With r2SCAN, we obtain for CsH3As4O12 (space group P1) an electrons per atom (filled shells, Cs 5p) of 6.0, a band centre from the valence band top (filled shells, Cs 5p) of -4.82 eV, an electrons per atom (filled shells, H 1s) of 0.3, a band centre from the valence band top (filled shells, H 1s) of -6.28 eV, an electrons per atom (filled shells, As 4s) of 0.6 and a band centre from the valence band top (filled shells, As 4s) of -9.47 eV.
With r2SCAN, we obtain for Ca2IrPd3Si4 (space group P-4m2) an electrons per atom (filled shells, Ir 5d) of 8.2, a band centre from the Fermi level (filled shells, Ir 5d) of -3.51 eV, an electrons per atom (filled shells, Pd 4d) of 9.3, a band centre from the Fermi level (filled shells, Pd 4d) of -4.32 eV, an electrons per atom (filled shells, Si 3p) of 3.0 and a band centre from the Fermi level (filled shells, Si 3p) of -3.72 eV.